Calculated properties

When the (100) facet of TaP$_{2}$ (tantalum diphosphide) in C2/m, #12 (d$_{slab}$ = 11.6 Å) is calculated with PBE, the work function φ is 3.81 eV.